formula, symmetry, case, functional, remark, electron effective mass [m₀]
SnSi4C5, P3m1, "ε_[11-20] = +3%, uniaxial", GFN1-xTB (tight binding), -, 0.74
GaAlN2, P3m1, "+1% biaxial strain in (0001), no Poisson relaxation", PBEsol, -, 0.22
Si3Ge3N8, C2, -, r2SCAN, -, 0.37
GeF2, P212121, -, LDA, -, 1.10
Sn3SSe5, -, "sheet, +1% biaxial strain in its plane", revPBE, doubtful, 0.36
Ga3AsP2O12, C2, +0.8% (001) biaxial strain, PBEsol, -, 0.59
MgTiO3, C2/m, -, LDA, -, 1.51
Al4N3P, P-6m2, -, vdW-DF, -, 0.23